First-principles data

HSE06 on r²SCAN geometries run on a-InGaZnO₄ cooled at a rate of 270 × 10¹² K/s, Ga atom (with a share of the trapped electrons; neighbours O at 1.89, 1.89 and 1.95 Å; nearest metal Zn at 2.53 Å; 1.45 Å from the defect) at an O vacancy (charge 0; the missing O was bonded to 1 In, 1 Ga and 2 Zn; nearest metals Ga at 1.5 Å, Zn at 1.8 Å, In at 2.3 Å, Zn at 2.6 Å and Ga at 3.4 Å) (remark: such values missed their lab check; a learned potential made the glass; the structure isn't a minimum in HSE06; includes a lasting rearrangement of the glass) finished: nuclear quadrupole coupling constant C_Q of ⁷¹Ga = -24.6 MHz, electric field gradient asymmetry parameter = 0.30
LAK on r²SCAN geometries run on amorphous-phase Ga₂O₃, Ga atom (bonded to 5 O; 3.98 Å from the defect) at interstitial H (charge +1; as a hydroxyl; nearest metals Ga at 2.3 Å, Ga at 2.3 Å, Ga at 2.8 Å, Ga at 2.8 Å and Ga at 3.2 Å) (remark: such values missed their lab check; a learned potential made the glass) finished: nuclear quadrupole coupling constant C_Q of ⁷¹Ga = 18.3 MHz